First-principles data

BaPdNiGa (R3m)
functional: r2SCAN+SOC
density of states within about 0.4 eV of the Fermi energy: 0.519 states/eV per atom

SrRuSn3 (I4mm), (100) facet, film 9.6 angstroms in thickness
functional: GGA-PBEsol
E_surf: 0.84 J/m²

CaMg6Y2 (P6/mmm), (10-10) facet, film 15.6 angstroms in thickness
functional: MACE-MPA-0 (machine-learned potential)
E_surf: 0.74 J/m²

MnFeCoNi (I-4m2), (100) surface, 6.9 Å film
functional: GGA-PBEsol
remark: doubtful
total magnetic moment per atom: 1.12 μB per atom

Pt2Pd8Sn (C2/m)
functional: GGA-PBEsol
bulk modulus B_0: 211 GPa

SrCaAuAl (Amm2), (110) facet, film 7.8 angstroms in thickness
functional: GGA-PBEsol
calculated band gap: 0.00 eV

MnFe2CoNi2 (P4/mmm), (110) facet, film 6.9 angstroms in thickness
functional: DFT-LDA
total magnetic moment per atom: 1.93 μB per atom

Ba2CdBi2 (Cmc21), (100) surface, 7.5 Å film
functional: GGA-PBEsol
ionization energy: 3.53 eV

HfZr4N (P-1)
functional: r²SCAN
density of states within about 0.4 eV of the Fermi energy: 0.766 states/eV per atom

rutile iridium oxide, Ru atom occupying an Ir lattice site, 1 out of 8
functional: GGA-PBEsol
substitutional energy: -0.81 eV

Ti2AlO5 (Cmcm), (001) facet, film 19.3 angstroms in thickness
functional: r2SCAN+D3(BJ)
density of states within about 0.2 eV of the Fermi energy: 0.479 states/eV per atom

Ti2ZrMoSe3S5 (Cm)
functional: rVV10
E_form: -1.15 eV per atom

MnAgIn2Te4 (I-42m)
functional: HSE12s
largest on-site spin moment: 4.638 μ_B

Bi2In2Sb2Te9 (Cm), ultrathin sheet, 1-layer-thick film
functional: rVV10
E_form: -0.10 eV per atom

Ba2AgO4 (I4/mmm), (001) surface, 19.3 Å film
functional: HSE12s
calculated band gap: 0.00 eV

Ge5Si (P-1), Al atom occupying a Ge lattice site (site 5 of 5), 1 out of 20
functional: DFT-LDA
substitutional energy: 0.44 eV

ZrPd14Bi (P4/mmm), neutral Bi-on-Pd antisite (site 2 of 5), 32-atom cell
functional: r²SCAN
avg. 1NN radial relaxation around the defect (+ outward, − inward): 0.035 Å
maximum change in position of a host atom: 0.050 Å

K3BP2 (C2/c), neutral Ar interstitial defect, 24-site supercell
functional: HISS
calculated max. energy gap near E_F: 2.534 eV
calculated energy separation between the highest filled and lowest empty states: 2.534 eV

Y5Pd4Ga (P4/mmm), neutral vacancy on the Ga sublattice, 40-site supercell
functional: r²SCAN
avg. 1NN radial relaxation around the defect (+ outward, − inward): -0.047 Å
maximum change in position of a host atom: 0.202 Å

Hf4RhCu (P4/mmm), Fe atom occupying a Cu lattice site, 1 out of 4
functional: GGA-PBEsol
substitutional energy: 0.16 eV

Ti2Cr2C3N (R-3m)
functional: GGA-PBEsol
volume per atom: 8.8 A^3/atom

Ba3MnN3 (P6_3/m)
functional: GGA-PBEsol
density of states within about 0.4 eV of the Fermi energy: 0.506 states/eV per atom
spin polarisation near the Fermi level: 45.93 %
largest on-site spin moment: 0.737 μ_B

YPt4Ge, (001) film, about 14 Å thick (on the ordered crystal's own axes)
functional: HSE
vacuum work function: 3.87 eV

Ag2RhCl6 (R-3), neutral Rh vacancy, 36-atom cell
functional: HSE12s
density of states within about 0.4 eV of the Fermi energy: 0.419 states/eV per atom

triuranium octaoxide (Cmmm), (100) facet, film 10.4 angstroms in thickness
functional: HSE
remark: doubtful: it includes the strain energy of another functional's geometry
E_surf: 0.58 J/m²

ZrRhPdAu (Pmmm), neutral Au vacancy, 32-atom cell
functional: HSE12s
remark: doubtful: the average over energy may be far from the value at the Fermi level itself, and can even change the other way
density of states within about 0.4 eV of the Fermi energy: 0.110 states/eV per atom

Ta2Ru (I4/mmm), (001) surface, 14.5 Å film
functional: HSE
density of states within about 0.2 eV of the Fermi energy: 0.918 states/eV per atom

Zr3SSe5 (P31m), ultrathin sheet, 1-layer-thick film
functional: HSEsol
ionization energy: 6.33 eV

Sr4Ir2O9 (P-3m1)
functional: r²SCAN
volumetric mass density: 6.668 g/cm³
mean nearest-neighbour (NN) spacing: 2.121 Å
lattice parameter along the a axis: 5.705 Å
unit-cell parameter c: 7.766 Å
mean Sr–neighbor distance (6 nearest neighbors): 2.677 Å

ordered Ga0.6Al0.4P (C2), (100) facet, film 17.2 angstroms in thickness
functional: r2SCAN+D3(BJ)
ionization energy: 5.06 eV

Sb6S4Te5, sheet
functional: GGA-PBEsol
remark: doubtful
ionization energy: 5.09 eV

Ba2MgAu3Ge4 (P-4m2), Si atom occupying a Ge lattice site (site 1 of 3), 1 out of 16
functional: HSE
substitutional energy: 0.21 eV